An H atom (neighbours Ga at 1.56 Å (which has 4 O); nearest O at 2.81 and 2.84 Å) at an O vacancy holding one H (charge -1; as H on metal; the missing O was bonded to 2 Ga and 1 Zn; nearest metals Ga at 1.9 Å, Zn at 2.5 Å, Ga at 2.9 Å, Ga at 3.1 Å and In at 3.6 Å) in amorphous InGaZnO4 was studied in LAK on r²SCAN geometries (remark: such values missed their lab check, which had only other elements; a learned potential made the glass; metals trap two of the electrons, and in HSE06 such forms are almost never as stable as charge +1; includes a lasting rearrangement of the glass), where its quadrupolar coupling C_Q(²H) equals 0.078 MHz and its electric field gradient asymmetry parameter equals 0.01.